Calculated properties

Compound  Space group  Case  Theory  Remark  Result  measured
Hf2CuC  P63/mmc  -  GGA-PBEsol  -  min. optical phonon freq. at Γ (imag. as negative) 19.72 cm⁻¹  -
CsSnH  Ama2  +2.25% shear strain between [010] and [100]  GGA-PBEsol  -  min. optical phonon freq. at Γ (imag. as negative) 39.71 cm⁻¹  -
RbWF6  R-3  on the lattice of RbCrF6  r²SCAN  doubtful: the cells may be in different spin or electronic states, so their differences needn't come from the stated change  min. optical phonon freq. at Γ (imag. as negative) 90.08 cm⁻¹  -
Ba2Zn2SiPb  P-6m2  -  r²SCAN  -  min. optical phonon freq. at Γ (imag. as negative) 45.66 cm⁻¹  -
FeIr7  Fm-3m  at 5 GPa  HSE  not the ground state  min. optical phonon freq. at Γ (imag. as negative) 103.2 cm⁻¹  -
FeRhCoSi  No. 216  uniaxially strained by +2% along [001]  HSE  -  min. optical phonon freq. at Γ (imag. as negative) 204.9 cm⁻¹  -
Na3TeO3F3  No. 146  at 6 GPa  r²SCAN  -  min. optical phonon freq. at Γ (imag. as negative) 145.6 cm⁻¹  -
InCdGaF6  P312  +1.2% biaxial strain in the (0001) plane  r²SCAN  -  min. optical phonon freq. at Γ (imag. as negative) 52.44 cm⁻¹; ⟨ε∞⟩ 2.654; direction-averaged n(0) 1.629; Δn (ne − no) -0.006  -
AgZn2InSe4  I-42m  -1.5% biaxial strain in the (001) plane  GGA-PBEsol  -  min. optical phonon freq. at Γ (imag. as negative) 43.36 cm⁻¹  -
Sr2MnO2Cl2  No. 139  under uniaxial strain of +1.6% in the [001] direction, other dimensions fixed  GGA-PBEsol  -  min. optical phonon freq. at Γ (imag. as negative) 83.87 cm⁻¹  -
carbon bisulfide  No. 205  -  r²SCAN+D3(BJ)  -  min. optical phonon freq. at Γ (imag. as negative) 41.32 cm⁻¹  -
SiGe  No. 166  +3% (11-20) biaxial strain, out-of-plane dimension fixed  PET-OMat-S (machine-learned potential)  -  min. optical phonon freq. at Γ (imag. as negative) 56.55 cm⁻¹  -
Lu2OSeF2  R-3m  on the lattice of La2OSeF2  SevenNet-l3i5 (machine-learned potential)  -  min. optical phonon freq. at Γ (imag. as negative) -87.54 cm⁻¹  -
NiAs-type scandium monotelluride  No. 194  under uniaxial strain of +2% in the [1-100] direction, other dimensions fixed  HSE  -  min. optical phonon freq. at Γ (imag. as negative) 117.8 cm⁻¹  -
copper monoxide  No. 131  ε_biax = +3% in the (100) plane  vdW-DF-cx  -  min. optical phonon freq. at Γ (imag. as negative) 152.4 cm⁻¹  -
Ta2AgGa5  No. 123  -  GGA-PBEsol  -  min. optical phonon freq. at Γ (imag. as negative) -44.07 cm⁻¹  -
Rh4Ni  I4/m  -  SG4  -  min. optical phonon freq. at Γ (imag. as negative) 165.0 cm⁻¹  -
Co4ZrTaSi4  Cmmm  -  PET-MAD-S 1.6 (machine-learned potential)  -  min. optical phonon freq. at Γ (imag. as negative) 76.66 cm⁻¹  -
tetragonal silver gallium disulfide  -  uniaxially strained by -1.2% along [110]  MACE-MPA-0 (machine-learned potential)  -  min. optical phonon freq. at Γ (imag. as negative) 41.52 cm⁻¹  -
MnPt2  Immm  -  HSE  not the ground state  min. optical phonon freq. at Γ (imag. as negative) 80.95 cm⁻¹  -
ScFe2In  Fm-3m  -  SevenNet-0 (machine-learned potential)  -  min. optical phonon freq. at Γ (imag. as negative) 79.53 cm⁻¹  -
CuSn  P21/m  -  DFT-LDA  -  min. optical phonon freq. at Γ (imag. as negative) 93.22 cm⁻¹  -
strontium dioxide  No. 71  -  GGA-PBEsol  -  min. optical phonon freq. at Γ (imag. as negative) 183.5 cm⁻¹  -
TiMoRuPt  No. 47  -  GGA-PBEsol  -  min. optical phonon freq. at Γ (imag. as negative) 114.0 cm⁻¹  -
Cd3HgSb4As4  No. 160  +4.5% (0001) biaxial strain, out-of-plane dimension fixed  GGA-PBEsol  -  min. optical phonon freq. at Γ (imag. as negative) 29.88 cm⁻¹  -
Nb4B2SnS  P-6m2  -  HSE  -  min. optical phonon freq. at Γ (imag. as negative) 93.37 cm⁻¹  -
YScZn2  Fm-3m  -  GGA-PBEsol  -  min. optical phonon freq. at Γ (imag. as negative) 111.0 cm⁻¹; electron-phonon interaction constant lambda 0.469; electronic mean free path ℓ at 300 K 2.615 nm  -
SrMgS2O8  R-3  -  PET-MAD-S 1.6+D3(BJ) (machine-learned potential)  -  min. optical phonon freq. at Γ (imag. as negative) 108.3 cm⁻¹; lattice thermal conductivity (κxx + κyy + κzz)/3 at 300 K 2.550 W/(m K); lattice thermal conductivity perpendicular to the c axis at 300 K 2.816 W/(m K); lattice thermal conductivity in the c direction at 300 K 2.018 W/(m K); directionally averaged lattice thermal conductivity at 300 K without isotope scattering 2.562 W/(m K)  -
InGaSSe  P63mc  +2.25% shear strain between [1-100] and [0001]  MACE-MPA-0+D3(BJ) (machine-learned potential)  -  min. optical phonon freq. at Γ (imag. as negative) 20.89 cm⁻¹  -
rhombohedral perovskite potassium metaniobate  -  ε_biax = +0.5% in the (10-10) plane  GGA-PBEsol  -  min. optical phonon freq. at Γ (imag. as negative) 151.8 cm⁻¹; lattice thermal conductivity (κxx + κyy + κzz)/3 at 300 K 8.028 W/(m K); lattice thermal conductivity perpendicular to the c axis at 300 K 8.196 W/(m K); lattice thermal conductivity in the c direction at 300 K 7.692 W/(m K); directionally averaged lattice thermal conductivity at 300 K without isotope scattering 8.069 W/(m K)  unstrained KNbO3 (orthorhombic, Amm2): thermal conductivity = 4 W/(m K)
NaAlS2  P-4m2  -  PET-OMAD-S (machine-learned potential)  -  min. optical phonon freq. at Γ (imag. as negative) 91.99 cm⁻¹  -
CaYAgSSe2  No. 63  -  r²SCAN  -  min. optical phonon freq. at Γ (imag. as negative) 46.45 cm⁻¹  -